Compound; Symmetry; System; experimental value; Functional; Remark; Result
CdCl2; R-3m; -; c = 17.48 Å (CdCl2 type); PBE+D3(BJ); doubtful; c-axis lattice parameter 17.46 Å
lead titanium tin oxide (Pb3Ti2SnO9); P4mm; -1% biaxial strain in the (100) plane; -; PBEsol; -; "c-axis lattice parameter 12.30 Å; ρ 8.523 g/cm^3; mean distance to the closest neighbouring atom 2.049 Å; d_min(Pb–first shell) 2.513 Å; maximum first-shell Pb–neighbour separation r_max 3.087 Å; (100) out-of-plane strain 0.820 %"
copper aluminum oxide (CuAlO2); P4mm; -; -; PBE; doubtful; c-axis lattice parameter 3.314 Å
barium lead tin oxide (BaPbSn2O6); P4/mmm; -; -; r2SCAN; doubtful; "c-axis lattice parameter 8.211 Å; average nearest-neighbor distance at the 6-coordinate Sn site 2.054 Å"
rubidium nitride (RbN2); I4/mmm; +1.5% biaxial strain in the (100) plane; -; PBEsol; -; "c-axis lattice parameter 6.938 Å; ρ 2.971 g/cm^3; mean distance to the closest neighbouring atom 1.744 Å; d_min(N–first shell) 1.175 Å; maximum first-shell N–neighbour separation r_max 1.175 Å; (100) out-of-plane strain -1.799 %"
InGaNAs; R3m; +1.5% uniaxial strain along [11-20]; -; PBEsol; -; "c-axis lattice parameter 19.71 Å; ρ 6.033 g/cm^3; mean distance to the closest neighbouring atom 2.231 Å; d_min(In–first shell) 2.165 Å; maximum first-shell In–neighbour separation r_max 2.165 Å; mean lateral strain ε_lat -0.391 %"
Cu3AsSe4; I-42m; +3% uniaxial strain along [100]; "unstrained Cu3AsSe4 (I-42m): density 5.61 g/cm³; unstrained Cu3AsSe4 (tetragonal, sphalerite-like, I-42m): a = 5.57, c = 10.957 Å"; r2SCAN; -; "c-axis lattice parameter 10.92 Å; ρ 5.599 g/cm^3; mean distance to the closest neighbouring atom 2.399 Å; d_min(As–first shell) 2.460 Å; maximum first-shell As–neighbour separation r_max 2.460 Å; mean lateral strain ε_lat -1.139 %"
Co-Cu compound CoCu; P-6m2; -1% uniaxial strain along [11-20]; -; PBEsol; -; "c-axis lattice parameter 4.190 Å; ρ 9.303 g/cm^3; mean distance to the closest neighbouring atom 2.436 Å; d_min(Co–first shell) 2.436 Å; maximum first-shell Co–neighbour separation r_max 2.531 Å; mean lateral strain ε_lat 0.317 %"